Formula  Space group  Case  Theory  Remark  Result
intermetallic Co4Au5In  P4/mmm, tetragonal  on the lattice of Co4Pt5In  r2SCAN  -  magnetic moment per atom 0.76 μ_B/atom
intermetallic AgCuIn  I4/mmm, tetragonal  -  SCAN  doubtful: it includes the strain energy of another functional's geometry  formation energy 0.07 eV/atom
CdGeSe4Zn  I-4, tetragonal  -4.5% biaxial strain in the (001) plane, other dimensions held  TPSS  doubtful  orientationally averaged effective hole mass (harmonic average) 0.527 m_0
TiRh7  Fm-3m  -  HSE06  doubtful: the k-mesh, or the interpolation on it, may be too coarse  D(E) averaged from about 0.2 eV below to about 0.2 eV above E_F 0.816 states/eV per atom
He  Fm-3m, cubic  at 4 GPa  PBEsol0  -  theoretical electronic band gap 21.36 eV
Ga5N4P  I-4m2, tetragonal  +0.5% biaxial strain in the (001) plane  SevenNet-0 (machine-learned potential)  -  total energy per atom referenced to zero strain 0.324 meV/atom; half-trace of the in-plane stress tensor (compression negative) 0.766 GPa
tin germanide (SnGe)  C2/m, monoclinic  +1.6% biaxial strain in the (001) plane, other dimensions held  r2SCAN  -  avg. NN distance r_NN 2.587 angstrom; shortest Sn nearest-neighbour distance 2.682 angstrom; distance from Sn to its farthest first-shell neighbor 2.855 angstrom
AgCuBi  I4/mmm  -1.2% uniaxial strain along [100]  LDA  -  volume 19.1 Å3/atom
intermetallic LaAgIn5  P4/mmm, tetragonal  -  BEEF-vdW  -  volume 27.4 Å3/atom
Ag4InGaAl2S8  Amm2  -  HSE06  -  theoretical E_g^dir 2.087 eV; median energy of optical excitations 7.380 eV
scandium lithium silver selenide (Sc2LiAgSe4)  Ima2, orthorhombic  -  HSE06  -  theoretical electronic band gap 1.54 eV
Co4Ge3Si3Ti6  Amm2, orthorhombic  -  SevenNet-0 (machine-learned potential)  -  bulk modulus K 155 GPa